First-principles data

Pt3Ru [#166] by LDA → magnetic moment 0.0 μB per atom
Hf4Ge2Si4SbTe [#38] by r²SCAN+rVV10 → volume 18 Å^3/atom
SnPtTe [#61] by r²SCAN+rVV10 → calculated E_g^dir 0.46 eV
Li2CuSbSe4 [I-42m] by r²SCAN+rVV10, with faces that a learned potential relaxed and DFT didn't → E_form of a 5 nm particle from MLFF-relaxed slabs not re-relaxed in DFT -0.558 eV atom⁻¹